DFT results

Formula  Symmetry  System  Method  ¹⁴N HFC principal value A_ii (lowest in magnitude) [MHz]  Intermediate-magnitude principal value of the ¹⁴N hyperfine tensor [MHz]  Largest-magnitude principal value of the ¹⁴N hyperfine tensor [MHz]  Core spin-polarisation contribution to the ¹⁴N Fermi contact term [MHz]
AlN  -  Y-on-Al substitution next to a vacancy on the Al sublattice, charge -2, spin 1/2, about Cs symmetry, nucleus: N with 3 Al at 1.80 to 1.82 Å, 3.44 Å from the atom with the most spin, mean of 2 alike  HSE06  0.59  0.60  3.36  -0.80
GaN  -  Si-on-Ga substitution next to a native N interstitial, charge +1, spin 1/2, about Cs symmetry, nucleus: N with 1 N at 1.35 Å, 1 Si at 1.69 Å and 1 Ga at 1.94 Å, part of the defect, 1.35 Å from the atom with the most spin  HSE06  -4.15  -4.20  23.6  -8.10
BN  No. 216  Mg-on-B substitution next to a vacancy on the N sublattice, charge -1, spin 1/2, about Cs symmetry, nucleus: N with 4 B at 1.54 to 1.58 Å, 1.54 Å from the atom with the most spin, mean of 2 alike  HSE06  4.72  4.84  10.1  -0.82